According to HSE06, rhombohedral Hf2 In1 N1 [R3m] (remark: doubtful: it includes the strain energy of another functional's geometry) has a formation enthalpy of -1.07 eV/atom. At the vdW-DF-cx level, rhombohedral Ag1 Au2 Zn1 [R-3m] (remark: doubtful: it includes the strain energy of another functional's geometry) shows a formation enthalpy of -0.09 eV/atom. At the PBEsol level, hexagonal La2 P2 Pt1 Rh1 [P-6m2] shows a formation enthalpy of -1.35 eV/atom. At the PBEsol level, Au7Cd2Ga2 [C2/m] shows a formation enthalpy of -0.13 eV/atom.